Computed values

At the PET-OMat-S (machine-learned potential) level, Ti (Im-3m) shows an E − E$_{fcc}$ of 54.25 meV atom⁻¹.

According to revPBE, bcc metallic silver (remark: doubtful: it includes the strain energy of another functional's geometry) has an E − E$_{fcc}$ of 22.24 meV atom⁻¹.

At the DFT (LDA) level, orthorhombic nickel (Cmcm, No. 63) (remark: doubtful: it includes the strain energy of another functional's geometry) shows an E − E$_{fcc}$ of 228.7 meV atom⁻¹.

At the DFT-r2SCAN level, bcc platinum (remark: doubtful) shows an E − E$_{fcc}$ of 100.5 meV atom⁻¹.

According to MACE-MPA-0 (machine-learned potential), cubic elemental manganese (Fm$\bar{3}$m, No. 225) (started as Fmmm) has an E − E$_{fcc}$ of 0.00 meV atom⁻¹.

According to DFT-r2SCAN, body-centered cubic elemental lead (remark: doubtful) has an E − E$_{fcc}$ of 21.84 meV atom⁻¹.